Computed values

Compound, Symmetry, Case, Method, Remark, Result
rhombohedral ordered Mg0.4Cd0.6S0.6Se0.4, #160, -, DFT-PBEsol, -, bulk modulus 55 GPa
HfSnS2Te2, P-3m1, "neutral S vacancy, 24-atom cell", DFT-r2SCAN, -, density of states N(E) averaged over approximately EF ± 0.4 eV 0.205 states/eV per atom
monoclinic La5NO2SeS3, #8, -, DFT-PBEsol, -, average volume per atom 21.8 Å^3/atom
trigonal V4In2CN, #164, "O_C, 1-in-4 replacement", DFT-PBEsol, -, density of states N(E) averaged over approximately EF ± 0.4 eV 0.805 states/eV per atom
monoclinic Sn5Ge5Si2, #6, -, DFT (LDA), -, density of states N(E) averaged over approximately EF ± 0.4 eV 0.081 states/eV per atom
cubic indium gallium platinum oxide In6Ga2PtO8, #225, "Pb_In, 1-in-12 replacement", DFT-PBEsol, doubtful, net μ_spin per cell 0.333 Bohr magnetons; maximum atom-resolved spin moment 0.031 Bohr magnetons
monoclinic tantalum telluride TaTe4, #15, "Er_Ta, 1-in-6 replacement", DFT-PBEsol, doubtful, ΔE_sub -1.93 eV
rhombohedral ordered In0.6Al0.4P0.6Sb0.4, #160, "(11-20) surface, slab thickness = 8.4 Å", AM05, -, conduction band minimum below the vacuum level 3.74 eV
cubic intermetallic ScHfRuCo, #216, -, r2SCAN+rVV10, -, heat of formation -0.55 eV atom⁻¹
trigonal intermetallic Nb4W3Mo2, #164, "(10-10) surface, slab thickness = 3.9 Å", DFT-HSE06, -, calculated electronic band gap 0.00 eV
rhombohedral intermetallic PtAgBi6, #148, "Cd_Ag, 1-in-4 replacement", HISS, doubtful, density of states N(E) averaged over approximately EF ± 0.4 eV 0.390 states/eV per atom
orthorhombic Sc3Se2S, #71, "(100) surface, slab thickness = 9.4 Å", DFT-PBEsol, -, specific surface energy 1.03 J/m^2